CdSnTe2 (P4/mmm, #123), using the PbSnTe2 cell parameters / GAM / elastic Debye temperature θ_D: 150.2 K
Mg4Zn2S3Te3 (P3m1) / DFT-PBEsol / elastic Debye temperature θ_D: 244.2 K
RbGdTe2 (R-3m, #166) / DFT-r2SCAN / elastic Debye temperature θ_D: 177.7 K
Ag2AuSn4 (C2/m) / DFT-r2SCAN / elastic Debye temperature θ_D: 157.4 K
Rh5Ag (Cmmm, #65) / DFT-r2SCAN / elastic Debye temperature θ_D: 406.1 K
PbHgSe2 (R-3m, #166) / PET-OMAD-S (machine-learned potential) / elastic Debye temperature θ_D: 116.5 K
Mg2AlVO6 (R3, #146) / DFT-PBEsol / elastic Debye temperature θ_D: 752.2 K
Ti2ScN (R-3m, #166), using the Ti2GaN cell parameters / DFT-PBEsol / elastic Debye temperature θ_D: 543.1 K
SmCuGe (Cmcm, #63) / PET-OMat-S (machine-learned potential) / elastic Debye temperature θ_D: 301.8 K
Rb2TlAs (Amm2, #38), using the Cs2TlAs cell parameters / DFT-r2SCAN / elastic Debye temperature θ_D: 107.5 K
ZnAlSbSe (R3m) / DFT-r2SCAN / elastic Debye temperature θ_D: 285.0 K
Nb2VCr (P4/mmm, #123) / DFT-HSE06 / elastic Debye temperature θ_D: 222.4 K
Ag3Cu3Sn2 (Pmmm, #47) / DFT-PBEsol / elastic Debye temperature θ_D: 225.4 K
RbLaS2 (R-3m, #166) / DFT-r2SCAN / elastic Debye temperature θ_D: 259.2 K
CuAl3P2Te2 (P-4m2, #115) / PBEsol+U+SOC / elastic Debye temperature θ_D: 325.8 K
Pt10GaPb (Pmmm, #47) / DFT-PBEsol / elastic Debye temperature θ_D: 222.2 K
Ga4Al3P2As5 (Imm2, #44) / PET-MAD-S 1.6 (machine-learned potential) / elastic Debye temperature θ_D: 369.4 K
Lu3CP (Cmcm, #63), using the Sc3CP cell parameters / DFT-PBEsol / elastic Debye temperature θ_D: 327.7 K
LaZn4Ga2 (Cmmm), at 5 GPa / DFT-HSE06 / elastic Debye temperature θ_D: 340.8 K
Ag2ZnSiTe4 (I-4, #82) / DFT-PBEsol / elastic Debye temperature θ_D: 192.3 K
Sr2Pd2Ag (P4/mbm, #127) / PET-OMAD-S (machine-learned potential) / elastic Debye temperature θ_D: 191.6 K
Ba2PbWO6 (C2/m, #12) / optB88-vdW / elastic Debye temperature θ_D: 249.2 K
Zr4HfMoN6 (C2/m) / DFT-PBEsol / elastic Debye temperature θ_D: 437.1 K
LiHg2AlSe4 (I-4, #82) / WC / elastic Debye temperature θ_D: 170.3 K